First-principles data

We ran transition-state theory on r2SCAN+rVV10 on one Kr atom in bond-switch-generated a-SiO2 of normal density (one amorphous cell, at its Si10O10 ring bottleneck, nearest atom 2.59 Å from the center in the gas-free matrix, minimum penetrant–matrix distance Kr–O 2.85 Å) (remark: this method missed its lab check on average over such films; the glass is a bond-switching model; uncertain by an order of magnitude or more; this model of silica is too open, and so too permeable) and found that its log10 of the permeability in mol/(m s Pa) (that cell's, dilute gas, 25 °C) is -25.9, its log10 of the permeability in mol/(m s Pa) (that cell's, dilute gas, 200 °C) is -21.6, its log10 of the permeability in mol/(m s Pa) (that cell's, dilute gas, 400 °C) is -19.4 and its log10 of the permeability in mol/(m s Pa) (that cell's, dilute gas, 900 °C) is -17.1.